DFT results

In2AsSb (space group P1), neutral arsenic vacancy (site 2 of 2), 32-site supercell by HSE06 hybrid DFT -> computed E_gap (HOMO-LUMO) 0.000 eV
PdAu3 (space group Pmm2), neutral gold vacancy (site 1 of 3), supercell size: 32 atoms, chemical potential limit: Pd-rich by PET-MAD-S 1.6 (machine-learned potential) -> E_f 0.61 eV